Computed values

orthorhombic MoCoB in Pnma
functional: r²SCAN
plasmonic quality −ε1/ε2 at 450 nm: 0.00
reflectance at 450 nm: 55 %
contrast of the reflectance between polarisations at 450 nm: 8 points